{"formula": "BaCa3Ru4O12", "sg": "Pm", "xc": "MS-PBEl", "remark": "doubtful: it includes the strain energy of another functional's geometry", "energy of mixing from CaRuO3 and BaRuO3 in the Pnma structure [meV/atom]": -4.850}